Formula; Symmetry; Theory; Remark; Top optical phonon [cm⁻¹]
Ca₂GeSe₃; Immm; r2SCAN+rVV10; "has imaginary modes; without LO-TO splitting"; 222
LiPdAl2; Fm-3m; DFT (r2SCAN); without LO-TO splitting; 440